Computed values

Crystal; Space group; Case; Method; Workfunction [eV]
Si₂Te₃; -; 2D form; r2SCAN; 4.74
Co₂Pt; -; thin film exposing the (110) face, about 7 Å thick ({100} on the underlying cubic axes), with Rh for the outermost Co; PBEsol; 5.33
Al2Cu; P21/m; (010) surface, 9.7 Å film; r2SCAN; 4.36
(110)-oriented VW₃ surface; Fm3̄m; 4.4 Å film; PBEsol; 4.77
(110)-oriented Pt₄Au surface; I4/m; 13.3 Å film; HISS; 5.35
(112̄0)-oriented hexagonal perovskite RbCoCl₃ surface; P6₃/mmc; 6.9 Å film; PBEsol; 4.94
(100)-oriented Y₂Al₃Si₂ surface; C2/m; 19.8 Å film; HISS; 3.69
ScHfNi; -; thin film exposing the (001) face, about 8 Å thick (on the ordered crystal's own axes), with Si for the outermost Sc; r2SCAN; 3.92
(101̄0)-oriented La₂Pd₃Zn₆ surface; P6̄2m; 6.6 Å film; HSE06; 3.34
Rh4PtAl5; P4/mmm; (110) surface, 4.2 Å film; WC; 4.79
(100)-oriented Nb₃Ni₅Sb₅ surface; C2; 9.2 Å film; HISS+SOC; 4.53
Ir3Pt; P4/mmm; (110) surface, 9.6 Å film; SG4; 5.51
Sc3Ru2Co; Cmmm; (010) surface, 6.6 Å film; r2SCAN; 4.32
(010)-oriented Ti₃Ge surface; Cmcm; 9.1 Å film; MVS; 4.54
V4MoIr5; P4/mmm; (101) surface, 5.4 Å film; r2SCAN; 4.51
(010)-oriented MoRuGe₄ surface; P2₁/m; 5.2 Å film; vdW-DF-C09; 4.49
(110)-oriented LaScGa₂ surface; Fm3̄m; 12.5 Å film; LDA; 3.72
(100)-oriented Sc₅SiS₅ surface; C2/m; 16.5 Å film; r2SCAN+D3(BJ); 3.66
BaNi2Si; Pmmn; (100) surface, 4.0 Å film; LDA; 3.08
VNi; P4/mmm; (110) surface, 5.3 Å film; PBEsol; 4.48
(110)-oriented MgTiTa surface; P4/nmm; 9.2 Å film; HSE06; 4.11
Hf6C3N2O; C2/m; (100) surface, 20.5 Å film; PBEsol; 2.63
(101̄0)-oriented Hf₂NiAsP surface; P6₃/mmc; 13.0 Å film; HSE06; 3.88
(100)-oriented RhAu₃Cu₄ surface; C2/m; 8.0 Å film; r2SCAN+SOC; 4.86
Mg4Pt2GaSi; P-6m2; (11-20) surface, 4.3 Å film; r2SCAN; 3.93
MgHf₄N₅; -; thin film exposing the (001) face, about 9 Å thick ({100} on the underlying cubic axes), with Zn for the outermost Mg; PBEsol; 2.13
(110)-oriented LaRhGe surface; I4₁md; 7.6 Å film; HISS+SOC; 3.49
(101̄0)-oriented Zr₃RuRh₂ surface; P3̄m1; 15.9 Å film; PBEsol; 3.75
(110)-oriented SrGa₂Al surface; Pnma; 9.1 Å film; HSE06; 3.48
(110)-oriented V₅Cr₄ surface; I4/mmm; 18.4 Å film; r2SCAN; 4.92
(110)-oriented Ba₈ZnGa₂ surface; C2/m; 5.5 Å film; PBEsol; 2.28
BaMgAu₂; -; thin film exposing the (112̄0) face, about 14 Å thick (on the ordered crystal's own axes), with Cu for the outermost Au; HSE06; 2.98